First-principles data

Formula	Symmetry	Case	Functional	Remark	Result
rhodium(III) bromide	-	bromine-site tellurium in a sheet, 1 of 24 replaced	r2SCAN+D3(BJ)-ATM	-	total spin magnetic moment of the cell 1 μB; maximum local spin moment 0.406 μB
hexagonal C2GaNb3	P6_3/mmc	niobium-site hafnium (3-fold site), 1 of 24 replaced	HSE06	-	D(E) averaged from about 0.4 eV below to about 0.4 eV above EF 0.234 states/eV per atom
tetragonal AlPt3Si4Y2	P-4m2	neutral nitrogen interstitial, vs. pure elements, 30 atoms/cell	BLYP	doubtful: it includes the strain energy of another functional's geometry	formation energy 0.34 eV
monoclinic AgCa2ScTe4	P2/m	-	HSE06	-	B0 47 GPa